{"formula": "CuAlGe", "sg": "F-43m", "xc": "HSE", "density of states within about 0.4 eV of the Fermi level [states/eV per atom]": 0.211}
{"formula": "Sc8C2N2Se3S", "sg": "C2/m", "xc": "r²SCAN", "density of states within about 0.4 eV of the Fermi level [states/eV per atom]": 0.276, "energy of mixing from Sc4CNSe2 and Sc4CNS2 in the P2/m structure [meV/atom]": 6.608}
{"formula": "Sc2IrCo", "sg": "P4/mmm", "case": "neutral H(i) center, 32-atom supercell", "xc": "r²SCAN+rVV10", "density of states within about 0.4 eV of the Fermi level [states/eV per atom]": 0.336, "spin polarisation near the Fermi level [%]": 14.88, "net spin moment of the cell [μB]": 3.239, "largest spin moment on one atom [μB]": 1.234}
{"formula": "CaC2-type yttrium dicarbide", "case": "S(C) center, 10% S doping", "xc": "WC", "density of states within about 0.4 eV of the Fermi level [states/eV per atom]": 0.230}
{"formula": "Ti3C2Si", "sg": "P63/mmc", "case": "Sb(Si) center, site fraction 1/8", "xc": "vdW-DF3-opt1", "density of states within about 0.4 eV of the Fermi level [states/eV per atom]": 0.320}
{"formula": "α-molybdenum diboride", "case": "Gd(Mo) center, site fraction 1/8", "xc": "HSE", "density of states within about 0.4 eV of the Fermi level [states/eV per atom]": 0.348, "spin polarisation near the Fermi level [%]": -0.56, "net spin moment of the cell [μB]": 6.639, "largest spin moment on one atom [μB]": 6.946}
{"formula": "Sr2CoO2Cl2", "sg": "I4/mmm", "xc": "HSE", "density of states within about 0.4 eV of the Fermi level [states/eV per atom]": 0.000, "largest spin moment on one atom [μB]": 2.643}
{"formula": "TaS2 (tantalum(IV) sulfide)", "sg": "R-3m", "case": "Sn(Ta) center, site fraction 1/8", "xc": "TM", "density of states within about 0.4 eV of the Fermi level [states/eV per atom]": 0.468}
{"formula": "Ni5Cu3In4", "sg": "P3m1", "case": "Au substituting for Cu (next to 5 In and 9 Ni), 1 in 9", "xc": "HSE", "density of states within about 0.4 eV of the Fermi level [states/eV per atom]": 0.369}
{"formula": "MgHfZr6", "sg": "P4/mmm", "case": "Ti(Zr) center (next to 4 Hf and 8 Zr), site fraction 1/24", "xc": "HSE", "density of states within about 0.4 eV of the Fermi level [states/eV per atom]": 0.946}
{"formula": "Ca5Ag2Cd", "sg": "Fmmm", "case": "In(Ag) center, site fraction 1/8", "xc": "v2-sregTM", "density of states within about 0.4 eV of the Fermi level [states/eV per atom]": 0.739}
{"formula": "Y3Pd2Ga", "sg": "P4/mmm", "case": "La(Y) center (8-fold site), site fraction 1/12", "xc": "HISS", "density of states within about 0.4 eV of the Fermi level [states/eV per atom]": 0.453}
{"formula": "La2Pd6BSn", "sg": "C2/m", "xc": "GGA-PBEsol", "density of states within about 0.4 eV of the Fermi level [states/eV per atom]": 0.470}
{"formula": "RhPt2CuAl8", "sg": "P422", "case": "Ga(Al) center, site fraction 1/16", "xc": "GGA-PBEsol", "density of states within about 0.4 eV of the Fermi level [states/eV per atom]": 0.406}
{"formula": "ordered Hf0.25Ti0.75N", "sg": "I4/mmm", "case": "neutral Ti(Hf) center, 32-atom supercell", "xc": "MS-B86bl", "density of states within about 0.4 eV of the Fermi level [states/eV per atom]": 0.419}
{"formula": "Ba4SrGaAl5", "sg": "P-6m2", "case": "neutral V(Ba) center (16-fold site), 44-atom supercell", "xc": "DFT-LDA", "density of states within about 0.4 eV of the Fermi level [states/eV per atom]": 0.685}
{"formula": "Y8CSe3S4", "sg": "R-3m", "xc": "r²SCAN", "density of states within about 0.4 eV of the Fermi level [states/eV per atom]": 0.337}
{"formula": "LaPdAgSn2", "sg": "P4/nmm", "case": "neutral Sn vacancy (4-fold site), 30-atom cell", "xc": "r²SCAN+SOC", "density of states within about 0.4 eV of the Fermi level [states/eV per atom]": 0.445}
{"formula": "GaAl2PAs2", "sg": "C2/m", "xc": "HSE", "density of states within about 0.4 eV of the Fermi level [states/eV per atom]": 0.309}
{"formula": "spinel Mg2VO4", "case": "Re(Mg) center, site fraction 1/8", "xc": "DFT-LDA", "remark": "doubtful", "density of states within about 0.4 eV of the Fermi level [states/eV per atom]": 0.401, "spin polarisation near the Fermi level [%]": 72.12, "net spin moment of the cell [μB]": 3.014, "largest spin moment on one atom [μB]": 0.929}
{"formula": "CrNi3S4", "sg": "P-43m", "case": "neutral V(S) center, 32-atom supercell", "xc": "DFT-LDA", "density of states within about 0.4 eV of the Fermi level [states/eV per atom]": 0.787, "net spin moment of the cell [μB]": 0.000, "largest spin moment on one atom [μB]": 0.000}
{"formula": "TiIrCuAl", "sg": "F-43m", "xc": "AM05", "density of states within about 0.4 eV of the Fermi level [states/eV per atom]": 0.658}
{"formula": "Pd6Ag2B", "sg": "Fm-3m", "xc": "HSE", "remark": "doubtful", "density of states within about 0.4 eV of the Fermi level [states/eV per atom]": 0.251}
{"formula": "Li2CdGe", "sg": "Fm-3m", "case": "neutral V(Ge) center, 32-atom supercell", "xc": "GGA-PBEsol", "remark": "doubtful", "density of states within about 0.4 eV of the Fermi level [states/eV per atom]": 0.293}
{"formula": "TaIrAl", "sg": "P-62m", "case": "Mn(Ir) center (next to 6 Al, 2 Ir and 3 Ta), site fraction 1/9", "xc": "GGA-PBEsol", "density of states within about 0.4 eV of the Fermi level [states/eV per atom]": 0.405}
{"formula": "IrPdNi4Ge4Si2", "sg": "I4mm", "xc": "DFT-LDA", "density of states within about 0.4 eV of the Fermi level [states/eV per atom]": 0.480, "energy of mixing from PdNi2Ge2Si and IrNi2Ge2Si in the P4mm structure [meV/atom]": -3.698}
{"formula": "In4Al2N3P3", "sg": "Cm", "case": "neutral In vacancy (next to 1 N and 3 P), 36-atom cell", "xc": "HSEsol", "density of states within about 0.4 eV of the Fermi level [states/eV per atom]": 0.079}
{"formula": "ScRhPtSn", "sg": "I-4m2", "case": "Co(Rh) center, site fraction 1/8", "xc": "HSE", "density of states within about 0.4 eV of the Fermi level [states/eV per atom]": 0.269, "spin polarisation near the Fermi level [%]": 1.51, "net spin moment of the cell [μB]": 1.929, "largest spin moment on one atom [μB]": 1.880}
{"formula": "Pd3In2S2", "sg": "R-3m", "case": "Se(S) center, site fraction 1/8", "xc": "GGA-PBEsol", "density of states within about 0.4 eV of the Fermi level [states/eV per atom]": 0.429}
{"formula": "Ti2VMo5", "sg": "I4/mmm", "case": "Ta(V) center, site fraction 1/4", "xc": "vdW-DF3-opt2", "density of states within about 0.4 eV of the Fermi level [states/eV per atom]": 1.026}
{"formula": "CaPt4Ag", "sg": "F-43m", "case": "In(Ag) center, site fraction 1/8", "xc": "GGA-PBEsol", "remark": "doubtful", "density of states within about 0.4 eV of the Fermi level [states/eV per atom]": 0.521}
{"formula": "Zr3Ir4", "sg": "R-3", "case": "Pt(Ir) center (14-fold site), site fraction 1/16", "xc": "r²SCAN", "density of states within about 0.4 eV of the Fermi level [states/eV per atom]": 0.551}